Simulation summary

compound  space group  functional  remark  alloy formation enthalpy from the I422 parent compounds SrIn₂Se₄ and SrGa₂Se₄ [meV atom⁻¹]
SrInGaSe4  I222  PBEsol+SOC  doubtful: it includes the strain energy of another functional's geometry  2.707